{"formula": "4H-silicon carbide", "sg": "P63mc", "case": "Mg_Si-F_i complex, at the k site of Si, total magnetic moment 1 μ_B for q = 0 and 0 μ_B for q = -1", "xc": "DD-r²SCAN", "transition level above valence band (0/-1) [eV]": 1.28, "transition level below conduction band (0/-1) [eV]": 2.22}
{"formula": "cubic ordered Ga0.75Al0.25P", "sg": "P-43m", "case": "Co_i, ordered alloy", "xc": "G0W0@r²SCAN + r²SCAN relaxation energies", "remark": "a lower state may be missing; less sure for a partly filled d or f shell; not converged with the cell's size; not checked against measurements", "transition level above valence band (0/-1) [eV]": 2.07}
{"formula": "substitutional defect Ag_Mo in an unsupported 2H-MoSe2 sheet one monolayer thick", "xc": "r²SCAN+rVV10", "remark": "such values missed their lab check", "transition level above valence band (-1/-2) [eV]": 1.99, "transition level below conduction band (-1/-2) [eV]": -0.42, "transition level relative to the vacuum level (-1/-2) [eV]": -3.59}
{"formula": "tetragonal ordered AlSb0.5As0.5", "sg": "P-4m2", "case": "O_i, ordered alloy", "xc": "G0W0@r²SCAN + r²SCAN+rVV10 relaxation energies", "remark": "not converged with the cell's size; a lower state may be missing; spin-orbit coupling matters here, and is left out; a charge may not be stable; a doubtful quasiparticle; not checked against measurements", "transition level above valence band (+1/0) [eV]": 0.09}